Simulation summary

Crystal; Symmetry; Method; Result
Na2NiH5; P4/mmm, no. 123; r²SCAN; "energy required to liberate one H2 molecule 0.58 eV per molecule; mass loss as H2 in the first decomposition step 2.76 %"
SrMg4Ge3; P4/mmm; r²SCAN; bulk elastic modulus 54 GPa